Calculated properties

When SnZrS2Te2 [P3m1, No. 156] (+1.5% uniaxial strain along [11-20], other dimensions held) is calculated with HSE06+D3(BJ), the theoretical bandgap is 0.00 eV.
When Zr2MoRu [Fm-3m] is calculated with HSE06, the E_f is -0.32 eV/atom.